Computed values

formula & symmetry & system & method & remark & substitution energy [eV] \\
\hline
Ba2CuO3 & Immm & Y substituting for Ba, 1 in 10 & DFT (r2SCAN) & doubtful: a missing or small moment may come from starting with too little spin, or none & -2.0 \\
Zr$_3$GeO$_8$ & I$\bar{4}$2m, No. 121 & Li replacing Ge, sublattice concentration 1/4 & DFT (PBEsol) & - & 6.7 \\
Ti$_3$Sn & Pm$\bar{3}$m, No. 221 & Be replacing Sn, sublattice concentration 1/8 & DFT (r2SCAN) & - & 1.4 \\
ScAgSn & P63mc & Cd substituting for Sn, 1 in 12 & WC & doubtful: it includes the strain energy of another functional's geometry & 1.2 \\
Fe4Al3Si & P4/mmm & Pb substituting for Al (14-fold site), 1 in 12 & TM & doubtful: it includes the strain energy of another functional's geometry & 3.3 \\
NaTaN$_2$ & I$\bar{4}$2d, No. 122 & O replacing N, sublattice concentration 1/16 & DFT (PBEsol) & - & -1.5 \\
InGaAl2P4 & No. 82 & Si_Al (site 2 of 2), site fraction 1/10 & SCAN+rVV10 & doubtful: it includes the strain energy of another functional's geometry & 2.2 \\
Cu$_3$FeSe$_4$ & P$\bar{4}$3m, No. 215 & Cr replacing Fe, sublattice concentration 1/4 & DFT (r2SCAN) & - & -0.6 \\
Cd$_4$HgSTe$_4$ & R3m, No. 160 & P replacing S, sublattice concentration 1/4 & MS-B86bl & doubtful: it includes the strain energy of another functional's geometry & 1.7 \\
Ti$_6$Pb$_2$O & P$\bar{3}$m1, No. 164 & Ge replacing Pb, sublattice concentration 1/6 & DFT (r2SCAN) & - & -1.0 \\
Rb$_2$PdO$_2$ & Immm, No. 71 & N replacing O, sublattice concentration 1/14 & hybrid DFT (HSE06) & - & 3.7 \\
palladium silicide & Fm$\bar{3}$m, No. 225 & As replacing Si, sublattice concentration 1/8 & revTPSS & doubtful: it includes the strain energy of another functional's geometry & 1.1 \\
LiP & P21/c & Ca substituting for Li (9-fold site), 1 in 32 & PET-OMat-S+D3(BJ) (machine-learned potential) & - & -0.2 \\
FeIn$_2$O$_4$ & I4$_1$/amd, No. 141 & Sb replacing Fe, sublattice concentration 1/4 & hybrid DFT (HSE06) & doubtful: it includes the strain energy of another functional's geometry & 3.2 \\
Ca$_2$IrNi$_4$Sb$_3$ & C222, No. 21 & Ag replacing Ni (site 3 of 3), sublattice concentration 1/12 & hybrid DFT (HSE06) & doubtful: it includes the strain energy of another functional's geometry & 0.7 \\
Cu$_2$HgSiSe$_2$Te$_2$ & C2, No. 5 & Cl replacing Se, sublattice concentration 1/8 & DFT (r2SCAN) & doubtful & 0.4 \\